Formula	Space group	Case	Theory	Remark	Result
the reaction CH3OH* → CH2OH* + H* on Rh(111) precovered with 1.3 acac per nm²	-	1.57 nm² cell, acac: acetylacetonate	harmonic transition-state theory on RPBE//rev-vdW-DF2	any barrier to entering the layer is left out	log10 of the reaction probability per collision from the gas (300 °C, if the layer doesn't block it) -11.2
a shorted capacitor of polar (Pca21) HfO2 (001) between RuAl(110) electrodes	-	8 cation planes thick, CsCl-type RuAl strained to fit the film, abrupt single-domain model, polarization counted from cubic fluorite	LDA on r2SCAN+rVV10 geometries	the same calculation in r2SCAN+rVV10 missed its lab check; includes any change in the interface's bonding	change in the electron barrier on polarization switching (pointing away from the electrode minus toward it) -0.63 eV
single In atom adsorbed on 4H-SiC(0001) whose top-layer Si atoms each carry one H	-	-	HSE06+D3(BJ)//r2SCAN+rVV10	the same calculation in r2SCAN+rVV10 missed its lab check on metal adatoms	adsorption energy from the free atom (negative if bound) -0.572 eV
ferroelectric LN	R3c, rhombohedral	vanadium incorporated on the niobium sublattice, with the pure elements as reservoirs	rev-vdW-DF2 with HSE06 band edges	not checked against measurements	formation energy with Fermi level in mid gap 1.57 eV; most stable charge with Fermi level in mid gap 0.00 e
one N atom on free-standing graphene bearing a 21.8° tilt boundary built from pentagons and heptagons	-	-	transition-state theory on RPBE-D3(0) on r2SCAN+rVV10 geometries	not checked against measurements; bonds of the sheet break open; only between two bound sites, not for getting free; leaving the opening costs more; rough, by a factor of ten or more; no tunnelling	log10 of the rate of crossing the barrier through the sheet in s⁻¹ (from where it lands, 25 °C) -7.7; log10 of the rate of crossing the barrier through the sheet in s⁻¹ (from where it lands, 400 °C) 3.8
clean AlN(10-10) surface	-	C atom (in C9H17N2Zr; bonded to 3 H and N; one of 4 alike) of reacted ZrCp(NMe2)3 (split into C9H17N2Zr (on Al and N) and C2H6N (on Al)), coverage 0.59 per nm²	r2SCAN+rVV10	other products may be lower	shortest bond length C-H 1.08 Å; longest bond length C-H 1.10 Å; bond length C-N 1.49 Å; height above the adsorbate-free surface's top heavy atom 2.8 Å
non-crystalline ZrF4	-	reaction Zr(C2H5)2* + 2 F* → Zr vacancy + ZrF2(C2H5)2(g) at a top Zr atom (originally bonded to 6 F), 1.39 nm² cell	ωB97M-V//r2SCAN+rVV10	not checked against measurements; one site of one small amorphous model	desorption energy of the etch product 3.01 eV
H-saturated Si(100)-2×1 (two H per dimer, one on each Si)	-	reaction Si-H* + Ge(NMe2)4 → Si-Ge(NMe2)3* + HNMe2 (ligand exchange on a hydrogen-ended surface), 1.18 nm² cell	HSE06-D3(BJ)//r2SCAN+rVV10 with a ωB97M-V cluster correction	not checked against measurements	activation barrier (from the adsorbed state) 1.05 eV; transition-state energy (relative to the separated reactants) 0.32 eV; reverse barrier (from the adsorbed products) 1.42 eV; overall barrier (largest rise from any state to a later one, desorption included) 1.05 eV
BAs (space group F-43m) doped with 5.7×10²⁰ cm⁻³ C occupying 1.56% of the As sublattice	-	periodic array of neutral dopants, at the undoped r2SCAN lattice	r²SCAN	the same calculation in HSE06 missed its lab check	change from spin-orbit coupling in the optical effective mass (undoped host with as many holes in rigid bands) 14 %
Be_Ru substitutional defect in amorphous Ru80P20	-	mean over sites	PBEsol on r2SCAN geometries	not checked against measurements; a learned potential made the glass; sites were chosen for an easy hop of the host's atom	binding energy to a neighbouring Ru vacancy (positive if they attract) 0.02 eV
wurtzite AlN co-doped with Mg (16.7% of cation sites) and Si (16.7% of cation sites)	-	(0001) film at +2% biaxial strain, one quasi-random Al32Mg8Si8N48 cell, lowest unconstrained path found for polarization reversal in 48 formula units	GGA-PBEsol	not checked against measurements	switching barrier 76.0 meV per formula unit
alpha-aluminum oxide	-	cobalt interstitial defect (Co_i), charge +2, spin 3/2, about Ci symmetry, nucleus: Co with 6 O at 1.98 to 1.99 Å and 2 Al at 2.25 Å, part of the defect and with the most spin	r2SCAN on HSE06 geometries	-	net spin on the atom (in its Voronoi cell) 2.535 electrons
gas-phase ligand exchange MoOCl3 + Al(N(CH3)2)3 → MoO(N(CH3)2)Cl2 + Al(N(CH3)2)2Cl	-	-	collision theory for hard spheres 5 Å across	not checked against measurements; no saddle was found, and the real rate may be far lower; the pair may be trapped as a complex	log10 of an upper bound on the rate constant in cm³ molecule⁻¹ s⁻¹ (100 °C, high-pressure limit) -9.6; log10 of an upper bound on the rate constant in cm³ molecule⁻¹ s⁻¹ (200 °C, high-pressure limit) -9.6; log10 of an upper bound on the rate constant in cm³ molecule⁻¹ s⁻¹ (300 °C, high-pressure limit) -9.5; log10 of an upper bound on the rate constant in cm³ molecule⁻¹ s⁻¹ (400 °C, high-pressure limit) -9.5
(0001)-oriented beta-Si3N4 with surface concentrations of 6.0 NH2/nm2 and 6.0 NH/nm2	-	reaction N-SiH(NMe2)2* + NH3 + NH3 → N-SiH(NH2)(NMe2)* + HNMe2 + NH3 (co-reactant's ligand exchange; following N-H* + SiH(NMe2)3 → N-SiH(NMe2)2* + HNMe2; the grafted Si is bonded to one NH of the surface), 1.50 nm² cell	HSE06-D3(BJ)//r2SCAN+rVV10 with a CCSD(T) cluster correction	r2SCAN+rVV10 missed its lab check on barriers	activation barrier (from the adsorbed state) 1.75 eV; transition-state energy (relative to the separated reactants) 1.10 eV; reverse barrier (from the adsorbed products) 1.51 eV
amorphous Ga-Zn-O with Ga:Zn = 1:2	-	O atom (bonded to 4 Zn at 1.94 to 2.05 Å), defect-free, quenched sample 7	LAK on r2SCAN geometries	such values missed their lab check; a learned potential made the glass; the sign means little, as η is near 1	quadrupole coupling C_Q of ¹⁷O -2.88 MHz
tetragonal germania	-	nitrogen–nitrogen defect pair (NO–NO), in its lowest form at each charge	DD-r2SCAN	the supercell may bias an open shell's anisotropy; not checked against measurements	lowest principal value of the elastic dipole (positive if it expands the crystal) (charge -1, Fermi level at the valence band top) 5.2 eV; middle principal value of the elastic dipole (positive if it expands the crystal) (charge -1, Fermi level at the valence band top) 9.3 eV; highest principal value of the elastic dipole (positive if it expands the crystal) (charge -1, Fermi level at the valence band top) 11.2 eV
H diffusion along the coherent interface of Ir(111) with Ru(0001)	-	matched at 1:1 surface cells, rotated by 0°, Ru strained by 0.5% and 0.5%	RPBE	the same calculation in r2SCAN missed its lab check; an idealized interface; the defect probably lies lower away from the interface	migration barrier of the interstitial H (along [-101]) 0.37 eV; migration barrier of the interstitial H (along [1-21]) 0.37 eV
electron-induced dipolar dissociation of gaseous ZrCl4(PH3) into Cl⁻ and ZrCl3(PH3)⁺	-	-	CCSD(T)//ωB97X-D3(BJ)	not checked against measurements	thermochemical threshold energy at 0 K 7.61 eV
c-indium(III) oxide	-	hydrogen incorporated on the oxygen sublattice (HO), charge +1	r2SCAN + T-matrix	not checked against measurements; the defect's scattering is probably a little low; a charged defect's resonance can depend on the cell's size; rough, as an atom is too loosely held to be harmonic	lowest resonant phonon-scattering frequency (sharp or broad, from the scattering phase shifts) 2.0 THz
Cl/Al(111) at a coverage of 14.5 atoms/nm²	-	recoil ejection of AlCl from the surface, kick along the outward normal to the group fragment of 1 Al and 1 Cl as a whole with ligands that it shared with its neighbours, which has 8 Al-Al and 1 Cl-Al bonds to the surface and whose Al lies 5.68 Å below the highest atom, 0.83 nm² cell at 0 K, one trajectory after a recoil of 11.31 eV, the departing fragment being the kicked atoms with any ligands that hung on them, less any that have broken away	r2SCAN molecular dynamics	-	rise of the departing fragment (at 114.27 fs) 3.51 Å; rise of the departing fragment (at 183.5 fs) 4.01 Å; rise of the departing fragment (at 231.84 fs) 4.55 Å; rise of the departing fragment (at 266.79 fs) 5.05 Å; rise of the departing fragment (at 305.74 fs) 5.55 Å; rise of the departing fragment (at 344.7 fs) 6.04 Å
cubic Dy2O3	Ia-3	Pb substitutional on Dy, Wyckoff site 8a, coordination number 6 with O ligands, mean distance 2.28 Å, optimal growth conditions for this dopant, elemental-referenced chemical potentials -1.39 eV (Pb) and -7.83 eV (Dy)	r2SCAN with HSE06 band edges	the defect may not keep this charge in a larger cell; the guest's 4f shell is frozen; not checked against measurements	formation energy with Fermi level at valence band top (charge -3) 14.39 eV
hexagonal GaN (P63mc) with Cl substituting for 6.25% of the N atoms (2.7×10²¹ cm⁻³)	-	periodic array of neutral dopants, at the undoped r2SCAN lattice, no spin-orbit coupling	TASK on r2SCAN geometries	not checked against measurements; the structure may be peculiar to so small a cell	calculated mean energy of the impurity band in the gap (above the valence band edge) 2.68 eV; calculated bottom of the impurity band in the gap (above the valence band edge) 1.84 eV; calculated top of the impurity band in the gap (above the valence band edge) 3.02 eV; filling of the impurity band in the gap 100 %; share on Cl of the impurity band in the gap 1 %; share on Cl's neighbors of the impurity band in the gap 44 %
rhombohedral BTO	-	tantalum interstitial defect (Ta_i)	r²SCAN	the spin is unsure; a lower state may be missing; the guest may have taken a host atom's site	unpaired electrons (charge +5) 0.0; unpaired electrons (charge +4) 1; local moment on the Ta atom (charge +4, in its PAW sphere) 0.00 μB
amorphous In-Ga-Zn oxide (In:Ga:Zn = 1:2:1)	-	O atom (bonded to 1 Ga and 3 Zn; 3.49 Å from the defect) at an O vacancy (charge +2; the missing O was bonded to 2 Ga and 2 Zn; nearest metals Ga at 2.1 Å, Zn at 2.2 Å, Zn at 2.5 Å, Ga at 2.6 Å and Ga at 3.4 Å)	HSE06 on r2SCAN geometries	such values missed their lab check; a learned potential made the glass; the sign means little, as η is near 1	quadrupole coupling C_Q of ¹⁷O 1.92 MHz